formula & space group & system & method & remark & net magnetic moment [μB per atom] \\
\hline
monoclinic RuMn3O8 & Pm & -0.8% uniaxial deformation along [100] & GGA-PBE & not the ground state; doubtful & 0.58 \\
monoclinic SbVSe2Te2 & P2/m & - & PBE+D3(BJ) & - & 0.00 \\
cubic ThFe2 & Fd-3m & at a pressure of 12 GPa & r²SCAN & - & 1.15 \\
rhombohedral LiMn4O8 & R-3m & - & GGA-PBEsol & - & 0.85 \\
orthorhombic KAgMnO2 & Ama2 & - & r²SCAN & - & 0.00 \\
cubic SrCaRuTaO6 & F-43m & - & r²SCAN & - & 0.10 \\
cubic CeB6 & Pm-3m & - & HSE & - & 0.15 \\
hexagonal MoVS4 & P-6m2 & (0001)-plane biaxial strain: -3.6% & optB88-vdW & - & 0.08 \\
B2 CoTi & - & - & GGA-PBEsol & - & 0.37 \\
tetragonal MnS & I-4m2 & +2% biaxial strain in (001), no Poisson relaxation & GGA-PBEsol & - & 0.00 \\
monoclinic RuIrCo2 & C2/m & -0.8% uniaxial deformation along [010] & DFT-LDA & - & 0.61 \\
cubic Ti3Mo & Fm-3m & - & GGA-PBE & - & 0.53 \\
orthorhombic Sn2FeNbO6 & Pmm2 & - & GGA-PBE & - & 0.50 \\
Fe3Pt4Ni5 & Pmmm & - & PW91 & - & 1.13 \\
NaFeAsO4 & Pnma & - & r²SCAN & not the ground state & 0.57 \\
orthorhombic Mn3Co2NiPb6 & Cmmm & - & r²SCAN & - & 1.24 \\